Computed values

We ran transition-state theory on rev-vdW-DF2//r²SCAN+rVV10 on the reaction MoCl5 → MoCl4* + Cl* at a full inhibitor layer of bis(dimethylamino)dimethylsilane (bound by SiMe2(NMe2)2 → SiC6H17N2* + ½ H2; 1.9 per nm²) on pristine Ru(0001) (1.57 nm² slab cell, gas phase at 10 Pa) (remark: not checked against measurements; an unconfirmed saddle; the inhibitors move aside, over an unknown barrier; with estimated vibrations) and found that its log10 of the reverse rate constant in s⁻¹ (400 °C) is 11.7 and its log10 of the reaction probability per collision (400 °C) is 0.0.

We ran transition-state theory on optB88-vdW//r²SCAN+rVV10 on the reaction MoO2Cl2 → MoO2Cl* + Cl* at a full inhibitor layer of trimethoxy(propyl)silane (bound by Si(nPr)(OMe)3 → SiC5H13O2* + CH2O* + ½ H2; 2.0 per nm²), less one molecule per cell, on pristine W(110) (1.48 nm² slab cell, gas phase at 10 Pa) (remark: not checked against measurements; a higher saddle may lie on the way; from a constrained structure, not a true saddle; the reference layer relaxed to a lower form; with estimated vibrations) and found that its log10 of the reverse rate constant in s⁻¹ (400 °C) is 10.4 and its log10 of the reaction probability per collision (400 °C) is 0.0.